| Compound | Space group | Case | Functional | Maximum PM-phase persistent d-shell moment [μ_B] | Maximum instantaneous local moment of a d shell [μ_B] | Quasiparticle mass renormalization |
|---|---|---|---|---|---|---|
| Co5PtCu | I4mm | +2.25% shear strain between [110] and [001] | PBEsol+DMFT | 1.151 | 1.704 | 2.692 |